FeNiB2 (Pmc21), 1 + 1 superlattice; DFT (PBEsol); average nearest-neighbor distance around Ni (CN = 7): 2.112 Å